DFT results

Task: estimate the DFT-r2SCAN result for neutral $\mathrm{Va_{Zr}}$ in ZrIn$_3$ (I4/mmm) (36-atom cell).
Answer: average outward movement of the atoms coordinating the defect site -0.054 Å and largest host-atom relaxation distance 0.210 Å

Q: What does DFT-r2SCAN give for neutral $\mathrm{Va_{Zn}}$ (site 4 of 5) in Be$_2$Zn$_5$S$_4$Se$_3$ (R3m) (56-atom cell)?
A: The average outward movement of the atoms coordinating the defect site is -0.136 Å and the largest host-atom relaxation distance is 0.145 Å.

Q: What does DFT-r2SCAN give for a neutral K vacancy (site 1 of 2) in K3HfNb2O9 (P-3m1) (30-atom cell)?
A: The average outward movement of the atoms coordinating the defect site is 0.014 Å and the largest host-atom relaxation distance is 0.070 Å.

Q: What does DFT-r2SCAN give for a neutral Zn vacancy (site 2 of 3) in Ag6Zn6Sn (C2/m) (26-atom cell)?
A: The average outward movement of the atoms coordinating the defect site is -0.066 Å and the largest host-atom relaxation distance is 0.136 Å.